Simulation summary

* SrRu2GeAs (I4mm, tetragonal): PBEsol heat of formation -0.60 eV atom⁻¹
* Sr2SnO4 (Cmce), Sc substituting for Sn, 25% Sc: r2SCAN+D3(BJ)-ATM net magnetic moment of the simulation cell (spin only) 1 μB, maximum local spin moment 0.240 μB